Calculated properties

Within HSE12, LaFeF₆ in Fm3̄m, No. 225 is found to have a net magnetic moment μ of 0.62 Bohr magnetons per atom. Ru₂IrCo in P6̄m2, No. 187 was studied in HSEsol, where its net magnetic moment μ equals 0.60 Bohr magnetons per atom. Within PBEsol+U, Mg3NiO4 in Cmmm is found to have a net magnetic moment μ of 0.25 Bohr magnetons per atom. Within HSE06, a (110)-oriented Pt₅NiCu₄ surface in P4/mmm, No. 123 (3.8 Å thick film) is found to have a net magnetic moment μ of 0.27 Bohr magnetons per atom.